Calculated properties

crystal	space group	case	functional	remark	result
AuCu₄In	Cmmm	constrained to the AuAg₄In lattice	PBEsol	-	electronic density of states near the Fermi level (within about 0.2 eV) 0.325 states/eV per atom
MoAl₂	I4/mmm	-	MS-B86bl	-	electronic density of states near the Fermi level (within about 0.2 eV) 0.907 states/eV per atom; average vF 3.092 10⁵ m/s
MgNi₅Sn	P4/mmm	-	r2SCAN	-	electronic density of states near the Fermi level (within about 0.2 eV) 1.049 states/eV per atom; Voigt–Reuss–Hill shear modulus 45.96 GPa; Young's modulus (Voigt–Reuss–Hill average) 124.6 GPa; stiffness matrix element C11 160.2 GPa; stiffness matrix element C12 140.5 GPa; stiffness matrix element C13 120.5 GPa
Ca₂Au₅Al₂	P4/mmm	-	r2SCAN	doubtful	electronic density of states near the Fermi level (within about 0.2 eV) 0.419 states/eV per atom
Pd₂B	P6₃/mmc	-	r2SCAN-L	-	electronic density of states near the Fermi level (within about 0.2 eV) 0.505 states/eV per atom
Cu3AsS3Se	Cm	-	MS-PBEl	-	electronic density of states near the Fermi level (within about 0.2 eV) 0.108 states/eV per atom
IrPtAg₃Al₅	P4mm	-	HSE06	-	electronic density of states near the Fermi level (within about 0.2 eV) 0.231 states/eV per atom
LaYNi₄Ga₂	P6̄m2	-	TPSS	-	electronic density of states near the Fermi level (within about 0.2 eV) 0.662 states/eV per atom
Ta2MnIn	P4/mmm	on the lattice of Hf2MnIn	r2SCAN	-	electronic density of states near the Fermi level (within about 0.2 eV) 1.049 states/eV per atom; average vF 2.661 10⁵ m/s; stiffness matrix element C11 124.9 GPa; stiffness matrix element C12 35.88 GPa; stiffness matrix element C13 134.1 GPa; stiffness matrix element C33 80.87 GPa
PdAu3Sn6	P3m1	-2.4% biaxial strain in the (0001) plane	PBEsol	doubtful: the average over energy may be far from the value at the Fermi level itself, and can even change the other way	electronic density of states near the Fermi level (within about 0.2 eV) 0.425 states/eV per atom
IrPtNi₃Al₅	P4mm	(001) in-plane biaxial strain of +2.4%	rSCAN	-	electronic density of states near the Fermi level (within about 0.2 eV) 0.344 states/eV per atom
Zr₃S₃Se₂Te	Cm	(001) in-plane biaxial strain of -4.5%	GFN1-xTB (tight binding)	-	electronic density of states near the Fermi level (within about 0.2 eV) 0.889 states/eV per atom
ordered Ta₀.₅Nb₁.₅PtSi₂	Cm	constrained to the TaNb₃Ni₂Si₄ lattice	r2SCAN+rVV10	-	electronic density of states near the Fermi level (within about 0.2 eV) 0.281 states/eV per atom
Ta₆FeSb₂	P6̄2m	-	AM05	-	electronic density of states near the Fermi level (within about 0.2 eV) 0.592 states/eV per atom
IrAl₈	I4/mmm	(110) in-plane biaxial strain of -2.25%	TASK	-	electronic density of states near the Fermi level (within about 0.2 eV) 0.366 states/eV per atom
Co2B3	P63/mmc	-	WC	-	electronic density of states near the Fermi level (within about 0.2 eV) 0.481 states/eV per atom